Simulation summary

| Compound | Symmetry | Case | Theory | O–host binding energy for a single guest atom [eV] | Change in cell volume induced by one extra oxygen atom [Å3] | O-induced change in net cell magnetic moment (one atom added) [Bohr magnetons] |
|---|---|---|---|---|---|---|
| Ta5Rh | C2/m | O in an interstitial position | DFT-r2SCAN | 3.04 | 7.6 | 0.00 |